## diamond cubic silicon, substitutional Re dopant, lowest-energy configuration for each charge state
r2SCAN results
one third of the trace of the isotropic elastic dipole tensor, Tr(P)/3, in the -1 charge state with the Fermi energy at the valence-band edge (positive if the defect expands the lattice): 0.2 eV

## periclase (magnesium oxide), Ge dopant on a Mg site, lowest-energy configuration for each charge state
HSE06 results
remark: not checked against measurements
one third of the trace of the isotropic elastic dipole tensor, Tr(P)/3, in the +2 charge state with the Fermi energy at the valence-band edge (positive if the defect expands the lattice): 1.2 eV

## CsCl-type ruthenium aluminide, Ag dopant on an Al site
r2SCAN results
remark: not checked against measurements
isotropic elastic dipole (positive for lattice expansion): 6.0 eV

## B2 NiAl in Pm-3m, Cd on Al's site
r2SCAN results
remark: not checked against measurements
isotropic elastic dipole (positive for lattice expansion): 6.9 eV